Simulation summary

Compound; Space group; Method; Calculated band gap [eV]
W2InCuO8; No. 15; DD-r2SCANH with spin-orbit coupling; 1.60
MgSrBaAs2; No. 36; HSE06; 1.51
RhBO3; No. 167; HSE06; 3.17
CaSrSi; No. 62; G0W0 with spin-orbit coupling; 1.00